Crystal; Space group; Method; Theoretical band gap [eV]; experiment
La3YSb4Te4; P4mm; r2SCAN+rVV10; 0.00; -
SOF2; Pmn21, orthorhombic; HSE06+D3; 6.97; -
La2ThO4Te; P4/mmm, tetragonal; DD-r2SCANH with spin-orbit coupling; 3.12; -
K3NaTa4O12; R3m, rhombohedral; DD-RSH-CAM with spin-orbit coupling; 4.60; -
Cu2InAlSe4; I-4, tetragonal; DD-RSH-CAM with spin-orbit coupling; 1.93; -
orthorhombic Ca2Si; Pnma, orthorhombic; HSE06; 0.71; band gap 0.9 eV (298 K, from conductivity slope or optical absorption edge, not stated which)
Tl2Pb2O3; I213, cubic; HSE06 with spin-orbit coupling; 2.65; -
CaLu3Sc4Ir8; Pm-3m, cubic; r2SCAN; 0.00; -
Sr6Sn2NH; Fm-3m, cubic; r2SCAN; 0.38; -
PdPt2Al6; P-3m1, trigonal; PBEsol; 0.00; -
y-Y2Si2O7; -; HSE06; 7.07; -
CuGaGe2P4; P-42m, tetragonal; HSE06; 0.68; -
Cs3Nb3MoTe8; P63/mmc, hexagonal; r2SCAN+rVV10; 0.53; -
PaTe5; Cmcm, orthorhombic; vdW-DF-cx; 0.00; -
Li4LaTe4; P-3m1; r2SCAN+D4; 0.00; -
Ba2PbBiO6; R-3; r2SCAN+rVV10; 0.00; -
Be2Ge2As3P; C2, monoclinic; r2SCAN; 0.93; -
TaW2As3; P-6m2, hexagonal; r2SCAN+rVV10; 0.00; -
P2O5; P321, trigonal; r2SCAN; 5.32; P2O5 (amorphous): optical gap 8.6 eV (UV absorption edge)
Li3Ag5Si4P8; P2; DD-r2SCANH with spin-orbit coupling; 1.09; -
BaLa2O4; Fd-3m, cubic; HSE06; 4.86; -
Y5RhAu9; I4mm, tetragonal; r2SCAN; 0.00; -
K2LiVO4; C2/m; HSE06; 5.65; -
Ag2HgSiTeS3; Cm, monoclinic; G0W0 with spin-orbit coupling; 1.20; -